Simulation summary

compound	space group	case	method	result
gallium antimonide GaSb	I4̄m2, no. 119	(100) slab, t_film = 8.2 Å	LDA	average DOS within approximately ±0.2 eV of the Fermi level 0.396 states/eV per atom
intermetallic Fe₃Co₂	R3̄m, no. 166	-	PBE	average DOS within approximately ±0.2 eV of the Fermi level 0.753 states/eV per atom; spin polarization near the Fermi level -57.53 %; largest atomic spin magnetic moment 2.631 μ_B